Computed values

formula, symmetry, theory, shear modulus [GPa], Young's modulus [GPa], Poisson ratio, density [g/cm³], hydrostatic bulk modulus [GPa], universal anisotropy index
CoFeTi4S8, P-1, DFT (r2SCAN), 53.6, 130, 0.21, 4.01, 74.9, 0.27
tetragonal CaYMgZn, P4mm, DFT (r2SCAN), 19.7, 50.6, 0.29, 3.45, 38.7, 4.6
tetragonal CaMg₈Ga₄, I4/mmm, DFT (r2SCAN), 26.3, 66.6, 0.26, 3.14, 47.2, 0.42
tetragonal Hf₂Rh₄Pd₂B, I4/mmm, DFT (r2SCAN), 91.2, 241, 0.32, 12.7, 228, 0.16
orthorhombic La₃Ni₂Ge₇, Cmmm, DFT (r2SCAN), 54.4, 136, 0.25, 7.17, 90.4, 0.10
hexagonal ScZrCSe, P6₃mc, DFT (r2SCAN), 103, 248, 0.21, 5.75, 141, 0.01
CeNiAl4, Cmcm, DFT (r2SCAN), 69.1, 164, 0.19, 4.80, 87.4, 0.19
tetragonal ThCuAsO, P4/nmm, DFT (r2SCAN), 69.0, 177, 0.28, 9.66, 131, 0.31
rhombohedral MgPdO₃, R3c, DFT (r2SCAN), 96.7, 247, 0.28, 5.74, 186, 0.47
tetragonal CrMn₅Fe₂, I4/mmm, DFT (r2SCAN), 71.0, 175, 0.23, 6.88, 108, 1.2
hexagonal ZnMoN₂, P6₃/mmc, DFT (r2SCAN), 121, 317, 0.31, 8.05, 275, 1.3
orthorhombic YPtGe₂, Cmcm, DFT (r2SCAN), 32.6, 89.3, 0.37, 9.10, 110, 0.81